Simulation summary

Formula	Symmetry	Case	Functional	Remark	Result
single interstitial Pb atom in a-Si<sub>3</sub>N<sub>4</sub>	-	defect charge 0, ensemble average over cells	r²SCAN	a learned potential made the glass; the guest binds to a flaw of the glass in some cells	atoms-in-molecules charge of Pb in the pre-migration state 1.23 e; M<sub>tot</sub> at the migration IS 0 μB; d<sub>NN</sub>(Pb) in the initial state of migration 2.37 Å; distortion energy of the amorphous matrix in the initial state of migration 4.55 eV
Au	Fm-3m	Pb on Au's site at the intrinsic stacking fault on (111)	r2SCAN (VASP)	-	Bader charge of Pb at the site nearest the fault plane 0.7 e; d<sub>min</sub>(Pb–Au) at the site closest to the fault plane 2.984 Å; off-center displacement of Pb at the site closest to the fault plane 0.02 Å; Bader charge on Pb in the bulk-like region far from the fault 0.7 e; d<sub>min</sub>(Pb–Au) far from the fault 2.978 Å; distance of the Pb atom from its ideal site in the bulk-like region far from the fault 0.00 Å
single Pb atom on freestanding 1H-MoSe<sub>2</sub> monolayer with one Se vacancy in the top Se layer	-	adatom arriving from the upper side, at its relaxed position	r2SCAN+rVV10	-	Bader charge on the Pb atom 0.46 e; Hirshfeld atomic spin moment, Pb 0.20 μB; net magnetic moment (spin) 2 μB; distance of closest approach between Pb and Mo atoms 3.06 Å
copper	Fm-3m	Pb substituting for Cu at the unstable stacking fault for 1/2[1-10] slip on (110)	r²SCAN	-	Bader charge of Pb at the site nearest the fault plane 0.18 e; distance between lead and its closest atom, for Pb on the site nearest the fault plane 2.498 Å; Bader charge on Pb in the bulk-like region far from the fault 0.12 e; shortest bond length of Pb in the bulk-like region away from the fault 2.64 Å; relaxation volume at a bulk-like site far from the fault plane 14.1 Å^3
one Pb atom on free-standing graphene with a hexavacancy (one ring removed)	-	where the adatom comes to rest	r2SCAN+rVV10	-	Bader charge on the Pb atom 0.93 e; Hirshfeld atomic spin moment, Pb 0.18 μB; net magnetic moment (spin) 4 μB; distance of closest approach between Pb and C atoms 2.34 Å
an extra Pb atom in organosilicate glass (SiCOH) with two methyl groups to three Si	-	charge 0, mean over cells' lowest sites	r²SCAN	the glass is a bond-switching model	Bader charge on the Pb atom 0.87 e; net magnetic moment (spin) 0 μB
single Pb atom on freestanding 1H-TaS<sub>2</sub> monolayer with one S vacancy in the top S layer	-	adatom arriving from the upper side, at its relaxed position	rev-vdW-DF2	-	Bader charge on the Pb atom 0.56 e; Hirshfeld atomic spin moment, Pb 0.00 μB; net magnetic moment (spin) 0 μB; distance of closest approach between Pb and Ta atoms 3.25 Å